compound	symmetry	system	theory	result
ordered Ga0.5Al0.5Sb	P3m1, no. 156	+2% uniaxial strain along [0001], other dimensions held	WC	ΔE vs. the undeformed cell 3.980 meV/atom; tension-positive uniaxial stress 2.119 GPa
BaTiO3	Amm2	+1.5% shear strain between [010] and [001]	r2SCAN	ΔE vs. the undeformed cell 0.171 meV/atom; shear stress τ 0.319 GPa
α-O5V2	-	+3% biaxial strain in the (100) plane	r2SCAN+rVV10	ΔE vs. the undeformed cell 8.178 meV/atom; avg. in-plane stress (+ = tension) 3.228 GPa
LiLa2CuO2S2	P-4m2	-0.8% biaxial strain in the (100) plane	r2SCAN	ΔE vs. the undeformed cell 1.139 meV/atom; avg. in-plane stress (+ = tension) -1.349 GPa